DFT results

formula & space group & system & method & result \\
\hline
AgMo & Cmmm & - & AM05 & average volume per atom 15.7 Å3/atom \\
scotlandite (PbSO$_{3}$) & - & -2% axial strain in the [001] direction & PBEsol & energy relative to the unstrained structure 1.265 meV per atom; uniaxial stress (tension positive) -1.302 GPa \\
GeSi3 & P-4m2 & +2.4% biaxial strain in the (100) plane & GFN1-xTB (tight binding) & average volume per atom 23.3 Å3/atom \\
SnGeN$_{2}$ & R3m & - & PET-OMat-S (machine-learned potential) & lowest ω$_{opt}$(Γ) (< 0 if imaginary) 87.09 cm-1 \\